- TaNb3C2N2 (space group No. 6): PBEsol volume 10.9 Å^3/atom
- cubic perovskite cesium germanium chloride: PET-OMat-S (machine-learned potential) Hill shear modulus 13.89 GPa, modulus of elasticity (Hill average) 35.54 GPa, single-crystal elastic constant C11 53.96 GPa, single-crystal elastic constant C12 13.32 GPa, single-crystal elastic constant C44 10.72 GPa, VRH Poisson's ratio 0.280
- AgBr (silver bromide) (space group No. 216): GFN1-xTB (tight binding) directionally averaged hole effective mass (harmonic mean) 1.138 m₀; vs observed: AgBr (Fm-3m): hole mass = 1.1 m_e (polaron mass, cyclotron resonance)
- WHfS3Se (space group No. 156): LDA (remark: doubtful: it includes the strain energy of another functional's geometry) E_form -1.07 eV atom⁻¹